A manganese interstitial defect in zinc-blende ZnSe was studied in r2SCAN (remark: a lower state may be missing), where its N_unpaired (q = +2) equals 5, its N_unpaired (q = +1) equals 4, its μ_Mn in the PAW sphere at defect charge state q = +2 equals 4.24 Bohr magnetons and its μ_Mn in the PAW sphere at defect charge state q = +1 equals 3.79 Bohr magnetons.